First-principles data

Crystal & Case & Theory & Only stable charge state [e] \\
\hline
wurtzite aluminum nitride & Ga substituting for Al (Ga$_\text{Al}$) & r2SCAN with HSE06 band edges & 0.00 \\
cubic aluminum phosphide & In substituting for Al (In$_\text{Al}$) & DD-RSH-CAM & 0.00 \\